Calculated properties

[GGA-PBEsol] B3 BeS, uniaxial [001] strain of +1.5%: energy relative to the unstrained cell = 1.201 meV/atom, uniaxial stress, positive in tension = 1.861 GPa
[MACE-MPA-0 (machine-learned potential)] MoCrO6 in Amm2, +1.5% biaxial strain in the (001) plane, other dimensions held: energy relative to the unstrained cell = 2.819 meV/atom, mean in-plane stress, positive in tension = 1.853 GPa